## scandium palladium silicide (Sc<sub>5</sub>PdSi<sub>4</sub>) [P4/mmm, #123]
r2SCAN results
remark: doubtful: the cell's symmetry or starting geometry may have kept it from a lower structure
wavenumber of the lowest-lying optical phonon at the Brillouin zone centre (negative if imaginary): -26.96 cm⁻¹

## SrCaSnPbTe<sub>4</sub> [P2/m, #10]
PBEsol results
wavenumber of the lowest-lying optical phonon at the Brillouin zone centre (negative if imaginary): 36.28 cm⁻¹

## rubidium beryllium phosphide (RbBe<sub>4</sub>P<sub>3</sub>) [R-3m, #166]
MACE-MPA-0 (machine-learned potential) results
wavenumber of the lowest-lying optical phonon at the Brillouin zone centre (negative if imaginary): 71.04 cm⁻¹

## C2H4O2SSe [Pc], at 3 GPa
r2SCAN+D3(BJ) results
wavenumber of the lowest-lying optical phonon at the Brillouin zone centre (negative if imaginary): 42.88 cm⁻¹

## strontium copper lead antimonide (SrCu<sub>2</sub>PbSb<sub>2</sub>) [P-3m1, #164]
PBEsol results
wavenumber of the lowest-lying optical phonon at the Brillouin zone centre (negative if imaginary): 48.20 cm⁻¹

## Y<sub>4</sub>SnAsS<sub>2</sub> [P2/m, #10]
PBEsol results
wavenumber of the lowest-lying optical phonon at the Brillouin zone centre (negative if imaginary): 85.61 cm⁻¹

## C40 CrSi<sub>2</sub> [P6<sub>2</sub>22, #180], uniaxial strain ∥ [0001]: +1%
PBEsol results
wavenumber of the lowest-lying optical phonon at the Brillouin zone centre (negative if imaginary): 204.8 cm⁻¹

## Ti3MnPd4 [P4/mmm]
PET-OMat-S (machine-learned potential) results
wavenumber of the lowest-lying optical phonon at the Brillouin zone centre (negative if imaginary): 55.17 cm⁻¹

## Y<sub>3</sub>SbO<sub>6</sub> [R-3, #148]
PBEsol results
wavenumber of the lowest-lying optical phonon at the Brillouin zone centre (negative if imaginary): -126.3 cm⁻¹
mean electronic dielectric constant ε<sub>∞</sub>: 5.008
directionally averaged long-wavelength refractive index: 2.238
n<sub>e</sub> − n<sub>o</sub>: -0.051

## La2InTe [R-3m]
HSE06 results
wavenumber of the lowest-lying optical phonon at the Brillouin zone centre (negative if imaginary): 91.66 cm⁻¹

## hcp Cu, (0001)-plane biaxial strain: +3%
ADP (force field) results
wavenumber of the lowest-lying optical phonon at the Brillouin zone centre (negative if imaginary): 122.1 cm⁻¹

## InAl<sub>4</sub>N<sub>2</sub>P<sub>3</sub> [R3m, #160]
SevenNet-0 (machine-learned potential) results
wavenumber of the lowest-lying optical phonon at the Brillouin zone centre (negative if imaginary): 49.03 cm⁻¹

## intermetallic Nb<sub>5</sub>WCo<sub>4</sub> [P4/mmm, #123]
r2SCAN results
wavenumber of the lowest-lying optical phonon at the Brillouin zone centre (negative if imaginary): 33.14 cm⁻¹

## intermetallic Co<sub>4</sub>NiCu<sub>3</sub> [R-3m, #166]
PET-OMat-S (machine-learned potential) results
wavenumber of the lowest-lying optical phonon at the Brillouin zone centre (negative if imaginary): 105.9 cm⁻¹

## intermetallic In<sub>2</sub>Bi [Fm-3m, #225]
r2SCAN results
remark: doubtful: differences from other cells or methods may come from unequal k-meshes, smearings or other settings
wavenumber of the lowest-lying optical phonon at the Brillouin zone centre (negative if imaginary): 72.96 cm⁻¹

## XeCl<sub>2</sub> [I4/mmm, #139]
rVV10 results
wavenumber of the lowest-lying optical phonon at the Brillouin zone centre (negative if imaginary): 72.29 cm⁻¹